According to OFR2, HfZrSe2Te2 [C2/m, No. 12] (remark: doubtful: it includes the strain energy of another functional's geometry) has a ΔHf of -1.17 eV per atom.

At the HISS level, cubic BZO (-1% biaxial strain in the (110) plane) (remark: doubtful) shows a mh* (harmonic average over directions) of 1.154 m0.

According to GGA-PBEsol, Hf3GeN [Cmcm] (+1.6% biaxial strain in the (100) plane, other dimensions held) has an electronic DOS in a window of about ±0.2 eV centered on the Fermi energy of 0.388 states/eV per atom, an elastic strain energy of 9.818 meV/atom and an average in-plane normal stress (+ tensile, − compressive) of 6.191 GPa.

At the evGW0@PBEsol level, Ir4P4Se3S [R3, No. 146] shows a calculated energy band gap of 1.91 eV.